Computed values

Calculations on Zr2MnRh [Immm] with MACE-MPA-0 (machine-learned potential) yield a volume of 17.2 Å^3/atom.